Calculated properties

InGaZnO<sub>4</sub> quenched into the amorphous state at 3 K ps⁻¹, O atom (neighbours Zn at 1.87 Å (which has 4 O), Ga at 1.93 Å (5 O), In at 2.09 Å (5 O)), defect-free, melt-quenched sample 5, broadened by 1 eV, energy scale aligned to the experimental peak of ZnO / r²SCAN with half a core hole (remark: not checked against measurements; a learned potential made the glass) / peak cross-section of the O K-edge absorption (1st of 3 peaks) 0.93 Mb / peak cross-section of the O K-edge absorption (2nd of 3 peaks) 1.03 Mb / peak cross-section of the O K-edge absorption (3rd of 3 peaks) 0.56 Mb
amorphous indium gallium zinc oxide with an atomic ratio of In:Ga:Zn = 4:2:3, O atom (neighbours Ga at 1.86 Å (which has 4 O), In at 2.18 Å (6 O), In at 2.18 Å (6 O)), defect-free, melt-quenched sample 5, broadened by 1 eV, energy scale aligned to the experimental peak of ZnO / r²SCAN with half a core hole (remark: not checked against measurements; a learned potential made the glass) / peak cross-section of the O K-edge absorption (1st of 3 peaks) 1.04 Mb / peak cross-section of the O K-edge absorption (2nd of 3 peaks) 1.00 Mb / peak cross-section of the O K-edge absorption (3rd of 3 peaks) 0.97 Mb